| Crystal | Symmetry | Case | Functional | Remark | Result |
|---|---|---|---|---|---|
| Ti2AlN | P63/mmc | O migration by the interstitial mechanism | RPBE on rescaled r2SCAN geometries | not checked against measurements | migration energy for three-dimensional diffusion excluding zero-point energy 5.05 eV; activation energy for three-dimensional migration including r2SCAN zero-point energy 5.05 eV |
| orthorhombic NiSi (nickel monosilicide) | Pnma | I diffusing interstitially, stable configuration: substitutional I on the Si sublattice plus the ejected Si atom | RPBE on rescaled r2SCAN geometries | not checked against measurements; the lowest interstitial has a host atom off its site, which may take a high barrier to reach; the small cell strains the interstitial, raising its energy; the small cell strains the saddle, raising its energy | migration energy for three-dimensional diffusion excluding zero-point energy 2.07 eV; activation energy for three-dimensional migration including r2SCAN zero-point energy 2.05 eV |
| orthorhombic Ni₂Si (dinickel silicide) | Pnma | P diffusing interstitially, stable configuration: substitutional P on the Si sublattice plus the ejected Si atom | r²SCAN | not checked against measurements; the lowest interstitial has a host atom off its site, which may take a high barrier to reach; in the undisturbed crystal it would dissolve less, bind to vacancies more strongly and perhaps move faster; the small cell strains the saddle, raising its energy; reaching this path from the most stable site may cost more | migration energy for three-dimensional diffusion excluding zero-point energy 1.02 eV; ZPE-corrected migration barrier for 3D diffusion 1.01 eV |
| hexagonal Co (cobalt metal) | P6₃/mmc | He diffusing interstitially, ferromagnetic state | RPBE | not checked against measurements | migration energy for three-dimensional diffusion excluding zero-point energy 0.15 eV; ZPE-corrected migration barrier for 3D diffusion 0.13 eV |
| ZrN | Fm-3m | S migration by the interstitial mechanism, at rest S takes a site of N and pushes that atom out | r²SCAN | not checked against measurements; the lowest interstitial has a host atom off its site, which may take a high barrier to reach; in the undisturbed crystal it would dissolve less, bind to vacancies much more strongly and perhaps move faster; the small cell strains the interstitial, raising its energy; the small cell strains the saddle, raising its energy; a lower path may have been missed | migration energy for three-dimensional diffusion excluding zero-point energy 3.42 eV; ZPE-corrected migration barrier for 3D diffusion 3.40 eV |
| cubic HfN (hafnium mononitride) | Fm3̄m | P diffusing interstitially, stable configuration: substitutional P on the N sublattice plus the ejected N atom | RPBE on rescaled r2SCAN geometries | not checked against measurements; the small cell strains the interstitial, raising its energy; the small cell strains the saddle, raising its energy | migration energy for three-dimensional diffusion excluding zero-point energy 2.89 eV; activation energy for three-dimensional migration including r2SCAN zero-point energy 2.86 eV |
| trigonal V₂N (divanadium nitride) | P3̄1m | F diffusing interstitially | r2SCAN+rVV10 on rescaled r2SCAN geometries | not checked against measurements; reaching this path from the most stable site may cost more | migration energy for three-dimensional diffusion excluding zero-point energy 2.13 eV; activation energy for three-dimensional migration including r2SCAN zero-point energy 2.16 eV |
| hexagonal Ti (titanium) | P6₃/mmc | Cl diffusing interstitially | RPBE on rescaled r2SCAN geometries | not checked against measurements | migration energy for three-dimensional diffusion excluding zero-point energy 1.45 eV; activation energy for three-dimensional migration including r2SCAN zero-point energy 1.43 eV |
| hexagonal Ti₂AlC | P6₃/mmc | He diffusing interstitially | RPBE on rescaled r2SCAN geometries | not checked against measurements | migration energy for three-dimensional diffusion excluding zero-point energy 3.87 eV; activation energy for three-dimensional migration including r2SCAN zero-point energy 3.93 eV |
| tetragonal IrO₂ (iridium dioxide) | P4₂/mnm | N diffusing interstitially, stable configuration: substitutional N on the O sublattice plus the ejected O atom | RPBE on rescaled r2SCAN geometries | not checked against measurements | migration energy for three-dimensional diffusion excluding zero-point energy 2.33 eV; activation energy for three-dimensional migration including r2SCAN zero-point energy 2.26 eV |
| hexagonal Ti₅Si₃ (pentatitanium trisilicide) | P6₃/mcm | Br diffusing interstitially | r²SCAN | not checked against measurements | migration energy for three-dimensional diffusion excluding zero-point energy 6.72 eV; ZPE-corrected migration barrier for 3D diffusion 6.71 eV |
| tetragonal Ta₄N₃ | I4/mmm | F diffusing interstitially, along the migration path, F displaces a host N atom and occupies its site | r2SCAN+rVV10 on rescaled r2SCAN geometries | not checked against measurements | migration energy for three-dimensional diffusion excluding zero-point energy 2.61 eV; activation energy for three-dimensional migration including r2SCAN zero-point energy 2.61 eV |